First-principles data

When Y3AlC in Pm-3m is calculated with LAK, the calculated VBM–CBM gap is 0.00 eV.
We ran HSE06 on ordered Ga<sub>0.4</sub>Al<sub>0.6</sub>P<sub>0.6</sub>Sb<sub>0.4</sub> in Imm2 and found that its calculated VBM–CBM gap is 1.49 eV.
When BaCa3O4 in P4/mmm is calculated with r2SCAN, the V/N is 16.0 A^3/atom.
When TiVGe in Pmm2 is calculated with SevenNet-0 (machine-learned potential) (remark: doubtful: it relaxed to a cell whose proportions differ from the given one's by over 8%), the modulus of rigidity (Hill average) is 40.17 GPa, the isotropic Young's modulus in the Voigt–Reuss–Hill (VRH) scheme is 110.2 GPa, the Poisson's ratio from the Hill-averaged bulk and shear moduli is 0.372, the polycrystalline longitudinal sound velocity is 5.613 km/s, the polycrystalline transverse sound velocity is 2.535 km/s and the elastic Debye temperature θ<sub>D</sub> is 343.7 K.
We ran rVV10 on Ga2TeS in P63mc (+0.8% biaxial strain in the (0001) plane) (remark: without LO-TO splitting) and found that its highest phonon wavenumber at q = 0 (without LO–TO splitting) is 281 1/cm.
When MnCoNi<sub>10</sub> in C2/m is calculated with r2SCAN+rVV10, the ΔH<sub>f</sub> is -0.07 eV atom⁻¹.
We ran PBEsol on Al<sub>2</sub>BP<sub>3</sub> in Imm2 and found that its ΔH<sub>f</sub> is -0.38 eV atom⁻¹.
We ran r2SCAN on 4H-Ge (P63/mmc starting geometry) and found that its energy relative to the diamond cubic phase is 11.94 meV atom⁻¹.